formula	space group	theory	DOS(E_F) [per eV per atom]
tetragonal MgZnGa5	P4/mmm	r2SCAN meta-GGA	0.36
trigonal Hf2TiC3	P-3m1	r2SCAN meta-GGA	0.13
RbCoOsP2	I-4m2	r2SCAN meta-GGA	0.31
Zr4RhZn	P4/mmm	r2SCAN meta-GGA	0.67
orthorhombic Sn4Sb2AsSe	Fmm2	r2SCAN+rVV10	0.31
orthorhombic Zr3SnO	Cmcm	r2SCAN meta-GGA	0.56
trigonal PuCm2O6	P-3m1	r2SCAN+U	0.30
tetragonal LaZn2GaGe	P4/nmm	r2SCAN meta-GGA	0.16